Computed values

gaseous IrO4, name: iridium tetroxide by PBE0-D3(BJ)//ωB97X-D3(BJ) (remark: not checked against measurements) -> adiabatic ionisation energy 10.19 eV, vertical first electron affinity 3.17 eV, EA_ad 3.45 eV, E(neutral) − E(anion) at the anion's equilibrium geometry 3.69 eV